ωB97X-D3(BJ) run on vapour-phase abstraction Al(CH₃CH(CH₃)O)(CH₃)₂ + Br → Al(CH₃C(CH₃)O)(CH₃)₂ + HBr finished: ΔS of reaction at 1 bar and 298 K = 29.6 J/(mol K), zero-point energy difference (products minus reactants) = -20.6 kJ mol⁻¹
ωB97X-D3(BJ) run on the gas-phase protolysis Ti(CH3)Cl3 + HN(CH3)2 → Ti(N(CH3)2)(CH3)Cl2 + HCl finished: ΔS of reaction at 1 bar and 298 K = -8.1 J/(mol K), zero-point energy difference (products minus reactants) = -13.1 kJ mol⁻¹
ωB97X-D3(BJ) run on W(CO)₅ + GeH₄ → WH(GeH₃)(CO)₅ (gas phase, oxidative addition) (remark: a species has a lower, rearranged form) finished: ΔS of reaction at 1 bar and 298 K = -127.3 J/(mol K), zero-point energy difference (products minus reactants) = 2.2 kJ mol⁻¹
ωB97X-D3(BJ) run on homogeneous gas-phase protolytic reaction between W(OH)₃Cl₂ and H₂O producing W(OH)₄Cl and HCl finished: ΔS of reaction at 1 bar and 298 K = -9.3 J/(mol K), zero-point energy difference (products minus reactants) = -4.4 kJ mol⁻¹